First-principles data

| formula | space group | system | method | E_f [eV/atom] |
|---|---|---|---|---|
| monoclinic Ni3 Pd1 Sn3 | #8 | - | DFT (r2SCAN) | -0.16 |
| AsOF | P21 | started as P1 | HSE06+D3(BJ) | -1.64 |